Li₃Pd₄Cu₂ (space group P3̄m1)
functional: phonons alone in r2SCAN, at 300 K
electron mean free path λ at 300 K (r2SCAN, with any SOC correction): 22.9 nm
phonon-limited electrical resistivity at 300 K (r2SCAN, including any spin-orbit correction): 7.03 μΩ-cm

V₃Rh₂ (space group I4/mmm)
functional: phonons alone in r2SCAN, at 300 K
electron mean free path λ at 300 K (r2SCAN, with any SOC correction): 2.2 nm
phonon-limited electrical resistivity at 300 K (r2SCAN, including any spin-orbit correction): 46.88 μΩ-cm

BiSc3Te2 (space group Immm)
functional: the Boltzmann equation for a metal (on r2SCAN's electron-phonon coupling, with PBEsol's spin-orbit correction)
electron mean free path λ at 300 K (r2SCAN, with any SOC correction): 3.7 nm
phonon-limited electrical resistivity at 300 K (r2SCAN, including any spin-orbit correction): 43.05 μΩ-cm
300 K resistivity of 8-nm-wide square nanowires from r2SCAN, corrected for spin-orbit interaction where applicable: 50.4 μΩ-cm
Drude transport lifetime τtr at T = 300 K: 6.82 fs
resistivity anisotropy ρ_max/ρ_min (r2SCAN, with any spin-orbit correction): 1.14
lowest principal value of ρe-ph at 300 K from r2SCAN with any correction for spin-orbit interaction: 40.66 μΩ-cm

V₃SiC (space group Cmcm)
functional: phonons alone in r2SCAN, at 300 K
electron mean free path λ at 300 K (r2SCAN, with any SOC correction): 3.4 nm
phonon-limited electrical resistivity at 300 K (r2SCAN, including any spin-orbit correction): 48.94 μΩ-cm

ordered ScSe₀.₇₅S₀.₂₅ (space group Cmmm)
functional: phonons alone in r2SCAN, at 300 K
electron mean free path λ at 300 K (r2SCAN, with any SOC correction): 3.2 nm
resistivity due to electron-phonon scattering at 300 K: 57.89 μΩ-cm

NdMgCu4 (space group F-43m)
functional: phonons alone in r2SCAN, at 300 K
electron mean free path λ at 300 K (r2SCAN, with any SOC correction): 7.2 nm
resistivity due to electron-phonon scattering at 300 K: 20.00 μΩ-cm

Sc₂TaB₆ (space group P6/mmm)
functional: the Boltzmann equation for a metal (on r2SCAN's electron-phonon coupling, with PBEsol's spin-orbit correction)
electron mean free path λ at 300 K (r2SCAN, with any SOC correction): 19.8 nm
phonon-limited electrical resistivity at 300 K (r2SCAN, including any spin-orbit correction): 7.98 μΩ-cm
300 K resistivity of 8-nm-wide square nanowires from r2SCAN, corrected for spin-orbit interaction where applicable: 21.9 μΩ-cm
Drude relaxation time at 300 K (r2SCAN, with any spin-orbit correction): 24.1 fs
electrical resistivity anisotropy ratio (max/min): 1.20
e-ph-limited resistivity at 300 K, minimised over current direction: 7.54 μΩ-cm

LiCd₃ (space group P6₃/mmc)
functional: phonons alone in r2SCAN, at 300 K
electron mean free path λ at 300 K (r2SCAN, with any SOC correction): 16.8 nm
phonon-limited electrical resistivity at 300 K (r2SCAN, including any spin-orbit correction): 7.56 μΩ-cm

LaZn₅ (space group P6/mmm)
functional: phonons alone in r2SCAN, at 300 K
electron mean free path λ at 300 K (r2SCAN, with any SOC correction): 6.3 nm
phonon-limited electrical resistivity at 300 K (r2SCAN, including any spin-orbit correction): 30.84 μΩ-cm

Ti₄C₃O (space group R3̄m)
functional: phonons alone in r2SCAN, at 300 K
electron mean free path λ at 300 K (r2SCAN, with any SOC correction): 4.9 nm
resistivity due to electron-phonon scattering at 300 K: 38.49 μΩ-cm

Ti4WN4 (space group I4/m)
functional: the Boltzmann equation for a metal (on r2SCAN's electron-phonon coupling, with PBEsol's spin-orbit correction)
electron mean free path λ at 300 K (r2SCAN, with any SOC correction): 6.5 nm
phonon-limited electrical resistivity at 300 K (r2SCAN, including any spin-orbit correction): 27.63 μΩ-cm
300 K resistivity of 8-nm-wide square nanowires from r2SCAN, corrected for spin-orbit interaction where applicable: 36.0 μΩ-cm
Drude relaxation time at 300 K (r2SCAN, with any spin-orbit correction): 11.9 fs
electrical resistivity anisotropy ratio (max/min): 2.19
e-ph-limited resistivity at 300 K, minimised over current direction: 22.63 μΩ-cm

FeB-type TiB
functional: phonons alone in r2SCAN, at 300 K
electron mean free path λ at 300 K (r2SCAN, with any SOC correction): 7.3 nm
phonon-limited electrical resistivity at 300 K (r2SCAN, including any spin-orbit correction): 15.77 μΩ-cm

Sc₅GeSe₅ (space group C2/m)
functional: phonons alone in r2SCAN, at 300 K
electron mean free path λ at 300 K (r2SCAN, with any SOC correction): 12.1 nm
phonon-limited electrical resistivity at 300 K (r2SCAN, including any spin-orbit correction): 28.42 μΩ-cm

La₄GeS₃ (space group I4/mmm)
functional: phonons alone in r2SCAN, at 300 K
electron mean free path λ at 300 K (r2SCAN, with any SOC correction): 8.8 nm
phonon-limited electrical resistivity at 300 K (r2SCAN, including any spin-orbit correction): 24.73 μΩ-cm

Sc₆GeS₅ (space group C2/m)
functional: phonons alone in r2SCAN, at 300 K
electron mean free path λ at 300 K (r2SCAN, with any SOC correction): 5.3 nm
resistivity due to electron-phonon scattering at 300 K: 24.76 μΩ-cm

white tin (Sn)
functional: the Boltzmann equation for a metal (on r2SCAN's electron-phonon coupling, with PBEsol's spin-orbit correction)
electron mean free path λ at 300 K (r2SCAN, with any SOC correction): 8.6 nm
phonon-limited electrical resistivity at 300 K (r2SCAN, including any spin-orbit correction): 11.26 μΩ-cm
300 K resistivity of 8-nm-wide square nanowires from r2SCAN, corrected for spin-orbit interaction where applicable: 13.9 μΩ-cm
Drude relaxation time at 300 K (r2SCAN, with any spin-orbit correction): 5.5 fs
electrical resistivity anisotropy ratio (max/min): 1.68
e-ph-limited resistivity at 300 K, minimised over current direction: 9.74 μΩ-cm